Calculated properties

## Hf2ZnC (space group P63/mmc)
r2SCAN results
volume: 16.3 Å³/atom